{"compound": "monoclinic In5Ga3P3Sb5", "space_group": "Pm", "system": "+2.4% biaxial strain in (100), no Poisson relaxation", "method": "PBEsol", "energy difference ΔE with respect to the unstrained lattice [meV per atom]": 11.37, "average in-plane stress (σ_xx + σ_yy)/2 (tensile > 0) [GPa]": 2.580}
{"compound": "monoclinic ordered GaP0.875Sb0.125", "space_group": "Cm", "system": "+1.5% strain applied along the [010] axis", "method": "GFN1-xTB (tight binding)", "energy difference ΔE with respect to the unstrained lattice [meV per atom]": 1.503, "σ (uniaxial, tension positive) [GPa]": 1.393}
{"compound": "rhombohedral Ti7CN6", "space_group": "R-3m", "system": "+1.2% strain applied along the [0001] axis", "method": "PET-OMat-S (machine-learned potential)", "energy difference ΔE with respect to the unstrained lattice [meV per atom]": 1.590, "σ (uniaxial, tension positive) [GPa]": 4.429}
{"compound": "GeSb2STe3", "system": "two-dimensional (2D) nanosheet, uniaxial strain ε_xx = -1.6%, x ∥ shortest lattice vector", "method": "MACE-MPA-0 (machine-learned potential)", "energy difference ΔE with respect to the unstrained lattice [meV per atom]": 1.121, "σ_2D (uniaxial, tensile positive) [N/m]": -1.024}
{"compound": "TaW4Nb3", "space_group": "Cmmm", "system": "+2.25% shear strain between [001] and [010]", "method": "PET-OMat-S (machine-learned potential)", "energy difference ΔE with respect to the unstrained lattice [meV per atom]": 2.286, "stress in shear [GPa]": 1.902}
{"compound": "orthorhombic Pb4S2SeTe", "space_group": "Cmmm", "system": "+1% strain applied along the [010] axis", "method": "PBE", "energy difference ΔE with respect to the unstrained lattice [meV per atom]": 1.037, "σ (uniaxial, tension positive) [GPa]": 1.073}
{"compound": "monoclinic Be2MgZn2O5", "space_group": "Cm", "system": "biaxial ε_∥ = +1.5%, (001) plane", "method": "CHGNet 0.3.0 (machine-learned potential)", "energy difference ΔE with respect to the unstrained lattice [meV per atom]": 1.928, "average in-plane stress (σ_xx + σ_yy)/2 (tensile > 0) [GPa]": 1.975}
{"compound": "monoclinic SiGe2N4", "space_group": "P21/m", "system": "biaxial ε_∥ = +1%, (010) plane", "method": "PET-OMat-S (machine-learned potential)", "energy difference ΔE with respect to the unstrained lattice [meV per atom]": 3.158, "average in-plane stress (σ_xx + σ_yy)/2 (tensile > 0) [GPa]": 4.192}